chalcopyrite CdSiAs₂; an optimally tuned hybrid (PBE-based); tuned amount of Fock exchange in the short range 25.2 %; Wannier spread Ω of the orbital used for tuning 3.61 Å²
Ba₂OTe (space group #129); an optimally tuned hybrid (PBE-based); tuned amount of Fock exchange in the short range 41.3 %; Wannier spread Ω of the orbital used for tuning 3.46 Å²
ZrMo2O8 (space group P-31c); an optimally tuned hybrid (PBE-based); tuned amount of Fock exchange in the short range 22.3 %; Wannier spread Ω of the orbital used for tuning 1.11 Å²
CdCu₂SiSeS₃ (space group #8); an optimally tuned hybrid (PBE-based); tuned amount of Fock exchange in the short range 26.7 %; Wannier spread Ω of the orbital used for tuning 0.73 Å²
Al₂Mg₂Se₅ (space group #164); an optimally tuned hybrid (PBE-based); tuned amount of Fock exchange in the short range 40.5 %; Wannier spread Ω of the orbital used for tuning 2.20 Å²
Zn₄O₃S (space group #121); an optimally tuned hybrid (PBE-based); tuned amount of Fock exchange in the short range 33.7 %; Wannier spread Ω of the orbital used for tuning 1.83 Å²
RbCuPdSe5 (space group P21/m); an optimally tuned hybrid (PBE-based); tuned amount of Fock exchange in the short range 26.1 %; Wannier spread Ω of the orbital used for tuning 2.97 Å²
tetradymite-type Bi₂Te₂Se; an optimally tuned hybrid (PBE-based); tuned amount of Fock exchange in the short range 20.0 %; Wannier spread Ω of the orbital used for tuning 5.24 Å²